monoclinic Ag₁₆Hg₈Sn₇WSe₈S₂₄ in Cm, monoclinic / r2SCAN+rVV10 / theoretical E_g: 0.0 eV
monoclinic Zn₈Ta₇SbO₂₈ in Cm, monoclinic / r2SCANh / theoretical E_g: 4.5 eV
cubic (NH₄)₂NaInF₆ in Fm3̄m, cubic / DD-r2SCANH with spin-orbit coupling / theoretical E_g: 11.2 eV
Hf24Ge7SiO64 in P-42m / DFT-r2SCAN / theoretical E_g: 5.2 eV
InSiSe3 in R-3 / HSE06 with spin-orbit coupling / theoretical E_g: 1.7 eV
trigonal Sc₂TeO₆ in P321, trigonal / HSE06+D3 / theoretical E_g: 5.1 eV
tetragonal SrCa₂₆(O₂)₂₇ in I4/mmm, tetragonal / DFT-r2SCAN / theoretical E_g: 3.6 eV
CaCu5-type LaCu₅ / DFT-r2SCAN / theoretical E_g: 0.0 eV; vs experiment: band gap = 0 eV (Haucke compound, a metal, no gap)